DFT results

1. MnNiRb2Cl6 (#123), element: Ni: PBEsol+U+V (U and V by linear response) largest atomic magnetic moment from PBEsol+U+V 4.43 μB
2. Pb2CrWO6 (I4mm), element: W: PBEsol+U+V (U and V by linear response) largest atomic magnetic moment from PBEsol+U+V 2.42 μB
3. CrSO4F (#82), element: Cr: PBEsol+U+V (U and V by linear response) largest atomic magnetic moment from PBEsol+U+V 2.45 μB
4. RuCrCl6 (#146), element: Ru: PBEsol+U+V (U and V by linear response) largest atomic magnetic moment from PBEsol+U+V 2.89 μB
5. LiCo2O4 (Imma), element: Co: PBEsol+U+V (U and V by linear response) largest atomic magnetic moment from PBEsol+U+V 1.28 μB
6. Co4Sb2O7 (#156), element: Co: PBEsol+U+V (U and V by linear response) largest atomic magnetic moment from PBEsol+U+V 2.54 μB
7. LiV2F6 (P312), element: V: PBEsol+U+V (U and V by linear response) largest atomic magnetic moment from PBEsol+U+V 2.27 μB
8. SrNiTeO6 (P312), element: Ni: PBEsol+U+V (U and V by linear response) largest atomic magnetic moment from PBEsol+U+V 0.00 μB